Task: estimate the r²SCAN result for Be2GeB2O7 [Imm2].
Answer: volume 8.1 Å³/atom